First-principles data

Q: What does DFT (r2SCAN) give for a neutral Si vacancy in Y2Mo3Si4 (space group P21/c) (site 4e at 0.41 0.55 0.63, Si-rich)?
A: The defect formation enthalpy ΔH$_{f}$ is 2.96 eV.

Q: What does DFT (r2SCAN) give for $\mathrm{V_{Sc}}^{×}$ in Heusler ScPt$_{2}$In (Sc-rich)?
A: The defect formation enthalpy ΔH$_{f}$ is 3.50 eV.

Task: estimate the DFT (r2SCAN) result for a neutral Zr vacancy in Zr5Ge4 (space group P41212) (site 4a at 0.17 0.17 0, Zr-rich).
Answer: defect formation enthalpy ΔH$_{f}$ 2.80 eV

Task: estimate the r2SCAN+rVV10 result for $\mathrm{V_{C}}^{×}$ in Na$_{4}$CP$_{2}$O$_{7}$·2H$_{2}$O (space group #81) (C-rich).
Answer: defect formation enthalpy ΔH$_{f}$ -2.28 eV

Q: What does DFT (r2SCAN) give for $\mathrm{V_{Zn}}^{×}$ in CdZn$_{2}$S$_{3}$ (space group #9) (site 4a at 0.0 0.25 0.5, Zn-rich)?
A: The defect formation enthalpy ΔH$_{f}$ is 4.46 eV.

Task: estimate the r2SCAN+rVV10 result for a neutral Cd vacancy in MgCdTe2 (space group R3m) (Cd-rich).
Answer: defect formation enthalpy ΔH$_{f}$ 3.19 eV

Q: What does DFT (r2SCAN) give for $\mathrm{V_{Mn}}^{×}$ in MnRhP (space group #189) (Mn-rich)?
A: The defect formation enthalpy ΔH$_{f}$ is 1.03 eV.

Q: What does DFT (r2SCAN) give for $\mathrm{V_{O}}^{×}$ in LaInO$_{3}$ (space group #185) (site 6c at 0.35 0 0.43, O-rich)?
A: The defect formation enthalpy ΔH$_{f}$ is 4.32 eV.

Task: estimate the DFT (r2SCAN) result for a neutral Pt vacancy in Sc4PtCu2Al (space group R-3m) (Pt-rich).
Answer: defect formation enthalpy ΔH$_{f}$ 3.50 eV

Task: estimate the DFT (r2SCAN) result for $\mathrm{V_{Pd}}^{×}$ in Ba$_{2}$Pd$_{2}$Al$_{3}$ (space group #12) (Pd-rich).
Answer: defect formation enthalpy ΔH$_{f}$ 2.46 eV

Task: estimate the DFT (r2SCAN) result for a neutral Zn vacancy in Sc3ZnN (space group Pm-3m) (Zn-rich).
Answer: defect formation enthalpy ΔH$_{f}$ 3.22 eV

Q: What does DFT (r2SCAN) give for $\mathrm{V_{B}}^{×}$ in NiB (space group #63) (B-rich)?
A: The defect formation enthalpy ΔH$_{f}$ is 0.09 eV.